WC gives a P dopant on a Te site (PTe) in wurtzite MgTe (biaxial ε$_∥$ = -0.75% on (0001), 12.5% P) (remark: doubtful: the moment doesn't fit the electron count, so bands are partly filled on this k-mesh) a net spin moment of the cell of 0.570 μB and a largest spin moment on one atom of 0.196 μB.